Formula  Symmetry  System  Functional  Remark  Result
beta-gallia  C2/m, monoclinic  Hf substitutional on Ga adjacent to a vacancy on the Ga sublattice, charge 0, spin 1, on the Ga site with 4 O at a mean 1.84 Å and the Ga site with 4 O at a mean 1.84 Å, about C2h symmetry, nucleus: O with 2 Ga at 1.98 to 1.99 Å, with the most spin, mean of 2 alike  hybrid DFT (HSE06)  -  oxygen-17 hyperfine interaction tensor eigenvalue closest to zero 44.4 MHz; ¹⁷O A-tensor eigenvalue of intermediate magnitude 45.6 MHz; largest-magnitude principal value of the ¹⁷O hyperfine tensor -159 MHz; core contribution to the ¹⁷O Fermi contact term 58.2 MHz
baddeleyite (zirconium oxide)  -  Ge substitutional on Zr adjacent to a Ta substitutional on Zr, q = +1  DFT (r2SCAN)  such values missed their lab check  initial-state O 1s core-level binding energy shift relative to the pristine crystal for an atom 1.0 Å from the defect center 0.65 eV; initial-state O 1s core-level binding energy shift relative to the pristine crystal for an atom 1.7 Å from the defect center -0.04 eV; initial-state O 1s core-level binding energy shift relative to the pristine crystal for an atom 2.4 Å from the defect center 0.38 eV; initial-state O 1s core-level binding energy shift relative to the pristine crystal for an atom 2.5 Å from the defect center 0.59 eV; initial-state O 1s core-level binding energy shift relative to the pristine crystal for an atom 2.6 Å from the defect center 0.28 eV; initial-state O 1s core-level binding energy shift relative to the pristine crystal for an atom 2.9 Å from the defect center 0.12 eV
saddle point for the gas-phase Pt(CH2CHCH2)2 + Si2H6 → PtH(CH2CHCH2) + CH2CHCH2SiH2SiH3 ligand-exchange reaction  -  step 1 of the 2-step path with 2S+1 = 1  ωB97X-D3(BJ)  -  interatomic distance R(Pt-C) for the bond cleaved during the reaction 2.13 angstrom; Mayer bond order of the reaction's scissile Pt–C bond 1.81; interatomic distance R(Si-H) for the bond cleaved during the reaction 1.53 angstrom; Mayer bond order of the reaction's scissile Si–H bond 0.79; distance between the Pt and H atoms that become bonded in the reaction 1.94 angstrom; Mayer bond order of the new Pt–H bond made by the reaction 0.16
zinc blende GaN with Mg on 25% of the cation sites and W on 8.33% of the cation sites  -  stress-free, one quasi-random Ga32Mg12W4N48 cell  r2SCAN+rVV10  -  average effective coordination number of N 3.8; average length of bonds to N 1.961 angstrom
α-quartz SiO2  P3221  interstitial B, net spin 0 μB at charge +1 and 1 μB at charge 0, in a metastable form at charge +1  DD-r2SCAN  one charge is never the lowest (negative U); from an extrapolated curve; such barriers missed their lab check, and real ones can be far lower  classical electron capture barrier at charge +1 from the configuration coordinate diagram 1.69 eV
amorphous Si40O70 cell representing SiOₓ at x = 1.75  -  one NH3 molecule, at one cell's bottleneck, in a ring of 8 Si and 7 O atoms, centred 2.39 Å from the nearest atom of the undisturbed glass, closest contact H to O 1.98 Å  r2SCAN+rVV10  not checked against measurements; the glass is a bond-switching model  Ea for permeation (highest transition state on the easiest route through the glass vs. the free gas) 0.23 eV; overall diffusion barrier along the optimal minimum-energy path (MEP) through the glass, referenced to the lowest-energy site 0.88 eV; zero-point contribution to the permeation barrier 0.09 eV
SiH(CH3)3 on Ru(0001) with 5.9 preadsorbed Cl atoms per nm²  -  in-plane cell area 1.02 nm²  rev-vdW-DF2  -  Bader net charge Q_ads 0.15 e; adsorbate-induced work function change -0.72 eV; wavenumber of the stiffest harmonic adsorbate mode 3052 cm-1
reaction Ir(CH2CHCH2)(CO)3(g) + 7/4 O2(g) → Ir(s) + CH2CCH2(g) + 3 CO2(g) + 1/2 H2O(g)  -  -  rev-vdW-DF2  this method missed its lab check, putting depositions too far uphill  electronic reaction energy ΔEr -7.54 eV; Gibbs reaction energy at 200 °C, all gases at 1 bar each -8.47 eV; Gibbs reaction energy at 300 °C, all gases at 1 bar each -8.67 eV; Gibbs reaction energy at 400 °C, all gases at 1 bar each -8.86 eV
clean MgO(100) slab  -  ligand transfer O* + GeF4 → O-GeF3* + F*, which hands F to a top Mg atom (originally bonded to 5 O), surface area of 1.41 nm² per cell  ωB97M-V//r2SCAN+rVV10  not checked against measurements  adsorption energy of the unreacted molecule (negative = exothermic) -2.34 eV; reaction energy relative to the separated reactants -0.14 eV
tetragonal ordered AlSb0.5As0.5  P-4m2, tetragonal  Cl substitutional on As, ordered phase of the alloy  DD-RSH-CAM  -  max. stable charge state q 2 e; lowest value of q among the stable charge states 0.00 e
amorphous Ga-Zn-O with Ga:Zn = 2:1  -  Zn atom (bonded to 4 O; 3.34 Å from the defect) at interstitial H (charge -1; as H on metal; nearest metals Zn at 1.6 Å, Ga at 1.8 Å, Ga at 2.9 Å, Zn at 3.1 Å and Zn at 3.2 Å)  DFT (r2SCAN)  such values missed their lab check; a learned potential made the glass; usually not the lowest form at this charge  ⁶⁷Zn quadrupole coupling constant (C_Q) -29.5 MHz; asymmetry parameter of the nuclear quadrupole interaction 0.89
bare Ti(0001)  -  ordered monolayer of the amine C18H39N (R-NH2 → RNH2*, R = octadecyl), 4.49 molecules per nm², 1 per cell  optB88-vdW on rev-vdW-DF2 geometries  not checked against measurements; r2SCAN+rVV10's magnetism here may be an artefact; without spin, though the layer may be magnetic  monolayer formation energy per molecule from the uncoated substrate and the vapor (negative values favorable) -3.19 eV
tetragonal N2TaTi  I41/amd, tetragonal  Pt substitutional on Ti, ordered phase of the alloy  DFT (r2SCAN)  not checked against measurements  dissolution energy of Pt with elemental bulk Pt and Ti as reference states 5.91 eV
second transition state in the aqueous cleavage of the Si-N bond of Si(NH2)F2-N(SiH3)2 (a cluster model of silicon nitride) by two HF  -  3 further explicit waters, etchant at 1 mol/L, its parts already together, associative path; at this point: Si-F forms and H transfer  B3LYP-D4/C-PCM  -  interatomic distance r(Si-N) for the bond to the departing group 1.732 angstrom; magnitude of the imaginary vibrational frequency 50 cm-1; internuclear distance of the nascent Si–F bond 2.693 angstrom; forming bond–leaving group bond angle 174 degrees
monoclinic HfO2  P21/c  Sc on Hf's site next to Ta on Hf's site, charge +1, spin 1/2, about C1 symmetry, nucleus: O with 3 Hf at 2.04 to 2.18 Å, 2.72 Å from the atom with the most spin  DD-PBE0 on HSE06 geometries  -  ¹⁷O isotropic hyperfine coupling constant -9.71 MHz; ¹⁷O anisotropic HFCC A_aniso (A∥ = A_iso + 2A_aniso) -9.70 MHz; Voronoi spin population of the atom 0.055 electrons
cation-codoped polar orthorhombic Hf0.5Zr0.5O2 containing La (9.38% of cation sites) and V (9.38% of cation sites)  -  fully relaxed, single Hf13Zr13La3V3O64 SQS  DFT (LDA)  -  average clamped static dielectric constant 29.9; static dielectric tensor component ε11 at fixed strain, with 1 along the long axis a 25.1; clamped static relative permittivity along b 31.5; static relative permittivity εr along the polar c-axis at constant strain 33.2